{"compound": "Am₂CrGa₆", "space_group": "Fm3̄m", "method": "r²SCAN", "site-projected magnetic moment of Am [Bohr magnetons]": 6.39, "site-projected magnetic moment of Cr [Bohr magnetons]": -3.18}
{"compound": "Ta₂Ru₅GaB₂", "space_group": "P4/mbm", "method": "r²SCAN", "Ga quadrupolar coupling constant CQ (absolute value) [MHz]": 11.2, "frequency of the uppermost Ga NQR line [MHz]": 5.60, "boron electric field gradient (Vzz) [×10²¹ V/m²]": 0.24, "B-site field-gradient asymmetry parameter": 0.53, "B quadrupolar coupling constant CQ (absolute value) [MHz]": 0.233, "frequency of the uppermost B NQR line [MHz]": 0.122}
{"compound": "ordered Cs₀.₈Rb₀.₂Cl", "space_group": "Immm", "method": "HSE06", "calculated electronic band gap [eV]": 6.2}
{"compound": "Ba₅Au₄In", "space_group": "P4/mmm", "method": "r²SCAN", "volume per atom [A^3/atom]": 33}
{"compound": "Ca₂Ni₄GaSn₃", "space_group": "P4̄m2", "method": "r²SCAN", "free-carrier plasma frequency [eV]": 4.62, "√⟨v_F²⟩ [×10⁵ m/s]": 5.07, "figure of merit ρ0λ [×10⁻¹⁶ Ω m²]": 12.0, "lowest free-carrier plasma energy [eV]": 3.68, "maximum Drude plasma frequency [eV]": 5.02, "ρ0λ along the best axis [×10⁻¹⁶ Ω m²]": 9.91}
{"compound": "La₄SiO₈", "space_group": "Pnma", "method": "r²SCAN", "bulk modulus K [GPa]": 119}
{"compound": "MgRhAl₄", "space_group": "Pmma", "method": "r²SCAN", "ρλ product along the least favorable axis [×10⁻¹⁶ Ω m²]": 28.9}
{"compound": "Cs₂CaPuCl₆", "space_group": "Fm3̄m", "method": "r2SCAN+rVV10 shifted to the HSE06 gap", "absorption coefficient at 589 nm from direct transitions [per μm]": 3.8, "η_max of an ideal 0.5 μm thick solar cell (direct transitions only) [%]": 29.8}
{"compound": "MgBr₆", "space_group": "P1̄", "method": "HSE06", "calculated electronic band gap [eV]": 2.5}
{"compound": "CaPdAu₁₁", "space_group": "C2/m", "method": "r²SCAN", "mean imaginary dielectric constant ε₂ due to interband transitions at wavelengths of 800 to 2500 nm": 37}
{"compound": "LaCuO3", "space_group": "P4/mbm", "method": "r²SCAN", "calculated electronic band gap [eV]": 0.3}
{"compound": "MnSnS4", "space_group": "P2/m", "method": "r2SCAN+rVV10", "m*e (∥ layers) [m₀]": 0.63, "electron effective mass for density of states calculations [m₀]": 1.4, "electron effective density of states (Nc) at 300 K [cm^-3]": 3.9e+19, "gap to the next-higher conduction band in the same spin channel [eV]": 0.27, "hole mass [m₀]": 1.1, "hole eff. mass (in-plane) [m₀]": 3.3}
{"compound": "Hf₃Mn₂Co₇", "space_group": "R3̄m", "method": "r²SCAN", "N(EF) [per eV per atom]": 0.80}
{"compound": "Cm₂O₂(CN₂)", "space_group": "P3̄m1", "method": "r²SCAN", "first-neighbor distance r(C–N) [Å]": 1.23, "nearest-neighbour distance d(Cm–O) [Å]": 2.32}
{"compound": "C₁₂H₁₂N₄O₃", "space_group": "P1̄", "method": "r2SCAN+rVV10", "C24 [GPa]": -4.2, "C25 [GPa]": 1.6, "C26 [GPa]": -8.2, "C34 [GPa]": -2.5, "C35 [GPa]": 7.8, "C36 [GPa]": -2.0}
{"compound": "La5Si2Te", "space_group": "I4/mcm", "method": "r²SCAN", "magnetic polarization J [T]": 0.13, "DOS spin polarization at EF [%]": 3}
{"compound": "CsIn₂NpI₆", "space_group": "R3", "method": "r2SCAN+rVV10", "absolute local spin moment on Np including SOC [Bohr magnetons]": 3.72, "net spin magnetisation including spin-orbit coupling [μB per formula unit]": 3.89}
{"compound": "Sc3CuS", "space_group": "Cmcm", "method": "r²SCAN", "scandium 3d occupation number per atom": 1.9, "centre of gravity of the occupied Sc 3d states with respect to the Fermi energy [eV]": -1.72, "copper 3d occupation number per atom": 9.7, "centre of gravity of the occupied Cu 3d states with respect to the Fermi energy [eV]": -3.31, "sulfur 3p occupation number per atom": 4.7, "centre of gravity of the occupied S 3p states with respect to the Fermi energy [eV]": -5.28}
{"compound": "CsLaCdBr₆", "space_group": "P3̄1c", "method": "r2SCAN+rVV10 shifted to the HSE06 gap", "long-wavelength refractive index": 1.76, "ε∞": 3.09, "real part of the complex refractive index at 589 nm": 1.80, "birefringence in the long-wavelength limit": 0.017, "birefringence at 589 nm": 0.021, "Abbe number Vd": 27}
{"compound": "RbK₂VSe₄", "space_group": "I4̄2m", "method": "r2SCAN+SOC", "VB split-off energy [eV]": 0.19, "hole-band spin splitting [meV]": 0.00, "k-linear spin-splitting coefficient of the valence band [eV Å]": 0.06, "conduction band spin-splitting energy [meV]": 0.00}
{"compound": "InSbTe3", "space_group": "P21/m", "method": "r2SCAN+rVV10", "CIE 1976 lightness": 77, "a* coordinate in CIELAB color space": 0.00, "CIELAB b* (+ yellow, − blue)": -6, "C* (CIELAB color)": 6}
{"compound": "Cu₂NiSnS₄", "space_group": "P1", "method": "r²SCAN", "first-neighbor distance r(Ni–S) [Å]": 2.25, "first-neighbor distance r(Cu–S) [Å]": 2.28, "first-neighbor distance r(Sn–S) [Å]": 2.43}
{"compound": "V₂RhPtH", "space_group": "P4/mmm", "method": "r²SCAN", "R at λ = 450 nm [%]": 63, "R at λ = 550 nm [%]": 63, "R at λ = 633 nm [%]": 64, "R at λ = 650 nm [%]": 63}
{"compound": "Ac(OH)3", "space_group": "P63/m", "method": "r2SCAN+SOC", "band gap Eg including spin-orbit coupling (r2SCAN) [eV]": 3.95}
{"compound": "GaSnCl₃", "space_group": "R3̄", "method": "r2SCAN+rVV10", "gallium electric field gradient (Vzz) [×10²¹ V/m²]": -1.86, "Ga-site field-gradient asymmetry parameter": 0.00, "Ga quadrupolar coupling constant CQ (absolute value) [MHz]": 7.71, "frequency of the uppermost Ga NQR line [MHz]": 3.85, "tin electric field gradient (Vzz) [×10²¹ V/m²]": -14.0, "Sn-site field-gradient asymmetry parameter": 0.00}
{"compound": "HfP₂S₆", "space_group": "R3", "method": "r2SCAN+rVV10", "mean atoms-in-molecules (AIM) charge on Hf [e]": 2.23, "mean atoms-in-molecules (AIM) charge on P [e]": 1.31, "mean atoms-in-molecules (AIM) charge on S [e]": -0.81}
{"compound": "MoS2Br12", "space_group": "C2/m", "method": "r2SCAN+U+rVV10", "calculated minimum direct band gap [eV]": 0.93}
{"compound": "NiFeTeO₆", "space_group": "P4₂nm", "method": "r2SCAN+U", "nickel 3d occupation number per atom": 8.1, "band center ε_3d − E_VBM of occupied Ni states [eV]": -3.15, "iron 3d occupation number per atom": 5.6, "band center ε_3d − E_VBM of occupied Fe states [eV]": -5.97, "tellurium 5s occupation number per atom": 0.7, "band center ε_5s − E_VBM of occupied Te states [eV]": -10.19}
{"compound": "KTl₂IrBr₈", "space_group": "P2/m", "method": "r2SCAN+rVV10", "wavelength of the dip in R(λ) [nm]": 540, "R_min at the reflectivity dip [%]": 13}
{"compound": "Sc₃Mg", "space_group": "P6₃/mmc", "method": "r²SCAN", "E_form [eV per atom]": 0.0}
{"compound": "Mg₂TiPd₃", "space_group": "Cmmm", "method": "r²SCAN", "real part of the dielectric function at 633 nm": -3.8, "ε2 at 633 nm": 17}
{"compound": "Rh₄Sn₃Te", "space_group": "Pm", "method": "HSE06", "calculated electronic band gap [eV]": 0.0}